Calculated properties

HSE06 run on magnesium aluminium oxide spinel, K substitutional on Al finished: emission FWHM at 300 K for electron capture in charge state -1 = 0.74 eV
rev-vdW-DF2 run on clean Al(111), band of the antisymmetric C-H stretch of CH3 bonded to N (2 modes per cell) at the reacting site after the step SiMe3(NMe2) → SiMe3* + NMe2*, slab model with a cell area of 1.1 nm² (remark: the product may have lower forms) finished: average interatomic distance in the bonds that stretch = 1.106 angstrom
PBE0-D3(BJ) on r²SCAN+rVV10 geometries run on amorphous GeS2 network, one Cl2 molecule (remark: not checked against measurements; a learned potential made the glass; for the intact gas, which may also react with the glass) finished: solution energy at the most stable site (relative to the free gas, negative if bound, median of 5 cells) = -0.51 eV
r2SCAN run on a-InGaZnO (In:Ga:Zn = 4:1:1), In atom (bonded to 5 O at 2.10 to 2.22 Å), sample 6, generated by quenching, no defect introduced (remark: such values missed their lab check, which had only other elements; a learned potential made the glass) finished: ¹¹⁵In NQCC (C_Q) = 305 MHz, electric-field-gradient (EFG) asymmetry η = 0.33
r²SCAN on HSE06 geometries run on monoclinic hafnium(IV) oxide [P21/c], Sn–Ti complex (Sn_Hf–Ti_Hf), charge +1, spin 1/2, about C1 symmetry, nucleus: Hf with 7 O at 2.03 to 2.23 Å, 2.23 Å from the atom with the most spin finished: spin density integrated over the atom's Voronoi cell = -0.012 electrons
r²SCAN+rVV10 run on HfCp(NMe2)3 adsorbed on bare W(110), coverage 0.88 per nm², intact (remark: partly dissociated, with a bond stretched by over 18%) finished: distortion energy of the surface on adsorption = 0.90 eV, deformation energy of the adsorbate = 7.09 eV, interaction energy between the deformed adsorbate and the deformed surface = -12.35 eV
r²SCAN+rVV10//rev-vdW-DF2 run on Cu(CH3N(CH3)CH2C(CH3)O) adsorbed on Al/Cu-terminated θ-CuAl2(101) (remark: the same calculation in rev-vdW-DF2 missed its lab check) finished: reaction energy of formation from solid copper and the gases CH4, H2O, NH3 and H2 = 4.06 eV
PBEsol ΔSCF on HSE06+D3(BJ) geometries run on non-crystalline SiO2 on top of a single MoS2 monolayer, Si atom (bonded to 3 O at 1.61 to 1.65 Å and 1 Si at 2.43 Å; 1.4 Å from the defect's centre; 7.1 Å into the amorphous SiO2 from the other interface) at an O vacancy (charge 0; 7.6 Å into the amorphous SiO2 from the interface) in a stack (remark: atoms' shifts narrowly missed their lab check; one small model of the interface; the frozen core made Si's shifts 12% too large in test molecules) finished: ΔBE (Si 2p, same atom, with defect minus without) = -0.65 eV, initial-state Si 2p binding energy shift relative to the same atom in the defect-free structure = -0.15 eV, final-state contribution to the Si 2p core-level shift relative to the same atom without the defect = -0.50 eV